Compound	System	Theory	Remark	Defect-induced shift in the Mo 3d binding energy of the same atom [eV]
amorphous SiO2/monolayer MoS2 stack	Mo atom (bonded to 5 S at 2.35 to 2.39 Å; 4.1 Å from the defect's centre; 3.0 Å into the monolayer MoS2 from the other interface) at an S vacancy with added 2 F (charge -1; spin moment 1 μB; 0.7 Å into the monolayer MoS2 from the interface) in a stack	HSE06 ΔSCF on HSE06+D3(BJ) geometries	atoms' shifts narrowly missed their lab check; one small model of the interface; the mean of any spin-split line; includes a wider rearrangement of the stack; atoms move off their sites	-0.77